Simulation summary

Q: What does DFT-r2SCAN give for Zr6PtGa in Pm-3, cubic?
A: The magnetisation is 0.035 T and the spin polarisation at Fermi level is -3 %.

Task: estimate the DFT-r2SCAN result for Fe2Ni in P-3m1, trigonal.
Answer: magnetisation 2.14 T and spin polarisation at Fermi level -72 %

Task: estimate the DFT-r2SCAN result for Hf2MnRu in Fm-3m.
Answer: magnetisation 0.20 T and spin polarisation at Fermi level -34 %

Q: What does DFT-r2SCAN give for Y5Ge2Bi in I4/mcm, tetragonal?
A: The magnetisation is 0.10 T and the spin polarisation at Fermi level is 67 %.

Task: estimate the DFT-r2SCAN result for CrNi12Ga3 in P4/mmm, tetragonal.
Answer: magnetisation 0.049 T and spin polarisation at Fermi level -72 %

Q: What does DFT-r2SCAN give for Ca2IrO4 in I41/acd, tetragonal?
A: The magnetisation is 0.13 T and the spin polarisation at Fermi level is -81 %.

Task: estimate the r2SCAN+U result for Ca4Zn3FeSi8O24 in P1, triclinic.
Answer: magnetisation 0.10 T

Task: estimate the DFT-r2SCAN result for Li2MnVSe4 in P2/m, monoclinic.
Answer: magnetisation 0.46 T and spin polarisation at Fermi level 100 %